DFT results

DFT-HSE06 run on ferroelectric LiNbO3 (space group R3c) finished: calculated largest E_g near the Fermi energy = 5.027 eV, calculated ε(lowest unoccupied) − ε(highest occupied) = 5.027 eV; vs expt.: band gap = 4.0 eV (trigonal)